1. subsurface interstitial O under the Cu(111) surface, the most weakly bound atom of an adsorbed layer of 5.9 O atoms/nm² (3 per cell), with the others left on the surface, most stable site up to 2.15 Å deep: BEEF-vdW on rescaled rev-vdW-DF2 geometries (remark: the same calculation in rev-vdW-DF2 missed its lab check on pure metals; a host atom moved far off its site) E_rel with respect to O_ads 0.81 eV
2. a-In–Ga–Zn–O with cation ratio In:Ga:Zn = 1:1:2, Ga atom (with a share of the trapped electrons; neighbours O at 1.84, 1.89 and 1.98 Å; nearest metal Zn at 2.45 Å; 2.1 Å from the defect) at an O vacancy (charge 0; the missing O was bonded to 1 In, 1 Ga and 2 Zn; nearest metals Zn at 1.8 Å, Ga at 2.1 Å, In at 2.5 Å, Zn at 2.6 Å and Zn at 2.9 Å): r2SCAN (remark: a learned potential made the glass) change in s-orbital occupation in the atomic sphere relative to the same atom in the defect-free structure 0.11
3. a-In–Ga–Zn–O with cation ratio In:Ga:Zn = 1:1:4, Ga atom (neighbours O at 1.85, 1.86 and 1.87 Å; nearest metal Zn at 2.90 Å; 1.76 Å from the defect) with the most spin in its sphere at an O vacancy holding one H (charge 0; as H on metal; the missing O was bonded to 1 Ga and 2 Zn; nearest metals Ga at 1.8 Å, Zn at 1.9 Å, Zn at 2.1 Å, Zn at 3.2 Å and Zn at 3.2 Å): r2SCAN (remark: a learned potential made the glass; this form is never the stable one in HSE06) site-projected s spin magnetisation (PAW sphere) 0.099 electrons, p-electron spin moment of the atom within its PAW sphere 0.109 electrons, net spin of d character in the atom's projector augmented-wave sphere 0.007 electrons
4. an isolated pair of neutral O and Hf atoms, lowest electronic state found, classical scattering by the repulsive part of the potential, by centre-of-mass energy: scalar-relativistic LDA (remark: not checked against measurements) momentum-transport cross section for collisions at 100 eV 2.66 Å², momentum-transport cross section for collisions at 300 eV 1.69 Å², momentum-transport cross section for collisions at 1000 eV 0.897 Å², momentum-transport cross section for collisions at 3000 eV 0.437 Å²